Calculations on monoclinic Hf3Zr3N6SO2 (Cm) with MACE-MPA-0+D3(BJ) (machine-learned potential) yield a volume of 12.6 Å^3/atom.

With PBE+D3(BJ), we obtain for the neutral arsenic self-interstitial (As_i) in trigonal ordered GaP0.5As0.5 (P3m1) (vs. pure elements, 36 atoms/cell) (remark: doubtful: it includes the strain energy of another functional's geometry) an E_form of 3.32 eV.

With PBEsol, we obtain for a 2D slab of C a work function Φ of 4.31 eV.

With PBEsol, we obtain for the (010) surface of CdSbS2Br (C2/m) (7.8 Å film) an electron affinity of 4.29 eV.

With PBE, we obtain for trigonal Cd2SnSe3 (P-3m1) a length of lattice vector a of 4.143 Å and a lattice constant c of 10.06 Å.

With PBE, we obtain for the neutral phosphorus vacancy (V_P) (site 5 of 6) in triclinic InGa5P6 (P1) (cell size N_atoms = 24) an avg. 1NN radial relaxation around the defect (+ outward, − inward) of -0.169 Å and a largest atomic shift in the host crystal of 0.610 Å.

With r2SCAN+rVV10, we obtain for a (11-20)-oriented surface of hexagonal NiFe (P-6m2) (d_slab = 7.4 Å) a density of states N(E) averaged over approximately EF ± 0.2 eV of 0.744 states/eV per atom, a degree of spin polarisation around EF of -59.44 % and a largest single-site spin moment (m_max) of 3.144 μ_B.

Calculations on a (10-10)-oriented surface of trigonal Mo3CrN4 (P-3m1) (d_slab = 4.9 Å) with r²SCAN (remark: doubtful) yield a work function Φ of 4.82 eV.

With PBE, we obtain for a thin (100)-oriented layer of RuCoSi2 (about 9 Å thick, with iridium in place of the outermost ruthenium) a work function Φ of 4.68 eV.

Calculations on orthorhombic Fe5Ni (Cmmm) with PBE yield a length of lattice vector a of 4.032 Å, a unit-cell edge length b of 8.621 Å, a lattice constant c of 4.034 Å, a D_calc of 8.002 g/cc, a mean nearest-neighbor separation of 2.472 Å and a shortest interatomic distance d_min of 2.467 Å.

With LDA, we obtain for the (0001) surface of Ag3AuS2 (R32) (8.2 Å film) a mean nearest-neighbor separation of 2.323 Å, a height difference between the highest and lowest nuclei in the film of 7.634 Å and a shortest interatomic distance d_min of 2.279 Å.

With PBEsol, we obtain for gallium-site tin (Sn_Ga) in trigonal CuGaSe2 (P3m1) (substituted fraction x = 1/9) a substitution energy of 0.64 eV.